First-principles data

formula; symmetry; theory; theoretical band gap [eV]
Sc3Zn2Al; P-3m1; r²SCAN; 0.00
LiBaAs; No. 194; r²SCAN; 1.32